Simulation summary

Calculations on the iron zirconium fluoride FeZrF7 (space group Fddd) with r²SCAN+U+rVV10 yield a net spin moment of 0.00 μ_B/atom.